Calculated properties

Task: estimate the CCSD(T)//ωB97X-D3(BJ) result for the gas-phase dissociation SiHFClI → SiHClI + F (remark: not checked against measurements).
Answer: bond dissociation energy at 0 K 6.51 eV